At the PBE level, Hf2ZrSiO8 (P2) (remark: doubtful) shows a direction-averaged hole mass mh (harmonic mean) of 3.301 m_0.